{"formula": "Ag₄Au₄Al", "sg": "Cm, #8", "xc": "GGA-PBEsol", "formation energy per atom [eV per atom]": -0.13}
{"formula": "Mn2Pd3Au6", "sg": "C2/m", "xc": "PET-OMat-S (machine-learned potential)", "formation energy per atom [eV per atom]": -0.19}
{"formula": "VW₃Co₄Ge₄", "sg": "Pm, #6", "xc": "SOGGA", "remark": "doubtful: it includes the strain energy of another functional's geometry", "formation energy per atom [eV per atom]": -0.20}
{"formula": "Nb₂Si", "sg": "I4/mcm, #140", "xc": "r²SCAN", "formation energy per atom [eV per atom]": -0.63}
{"formula": "Ba₂Cu₂Cd₂S₅", "sg": "C2/m, #12", "xc": "HSE", "formation energy per atom [eV per atom]": -1.22}
{"formula": "Cs₂K₂CdP₂", "sg": "R3̄m, #166", "xc": "LDA", "formation energy per atom [eV per atom]": -0.38}
{"formula": "YRhGa", "sg": "Pnma, #62", "xc": "PET-OMAD-S (machine-learned potential)", "formation energy per atom [eV per atom]": -0.90}
{"formula": "Ba2IrPdIn4", "sg": "Amm2", "xc": "PET-MAD-S 1.6 (machine-learned potential)", "formation energy per atom [eV per atom]": -0.60}
{"formula": "ZrTiV₄Ge₄", "sg": "P4/m, #83", "xc": "PET-OMat-S (machine-learned potential)", "formation energy per atom [eV per atom]": -0.37}
{"formula": "TaNbPd6", "sg": "P-6m2", "xc": "PET-OMat-S (machine-learned potential)", "formation energy per atom [eV per atom]": -0.43}
{"formula": "BaSr₂Au₃O₆", "sg": "C2/m, #12", "xc": "r2SCAN+D3(BJ)-ATM", "formation energy per atom [eV per atom]": -1.51}
{"formula": "Mg₄ZnSTe₄", "sg": "P1, #1", "xc": "GGA-PBEsol", "formation energy per atom [eV per atom]": -0.82}
{"formula": "Ni₆SnSe₂", "sg": "I4mm, #107", "xc": "GGA-PBEsol", "formation energy per atom [eV per atom]": -0.25}
{"formula": "Y₂ScGe₂", "sg": "P4/mbm, #127", "xc": "PET-OMAD-S (machine-learned potential)", "formation energy per atom [eV per atom]": -0.91}
{"formula": "Mo₄Cr", "sg": "I4/m, #87", "xc": "r2SCAN+rVV10", "formation energy per atom [eV per atom]": 0.10}
{"formula": "Cu4Sn3SiP8", "sg": "C2", "xc": "r²SCAN", "formation energy per atom [eV per atom]": -0.07}